Compound; Symmetry; Method; Remark; Highest phonon wavenumber at q = 0 (without LO–TO splitting) [cm-1]
AuAlSe2; I-42d; r²SCAN; without LO-TO splitting; 351
hexagonal SrLa₂Zn₃Ag₃; P6̄2m, No. 189; PET-OMat-S (machine-learned potential); without LO-TO splitting; 155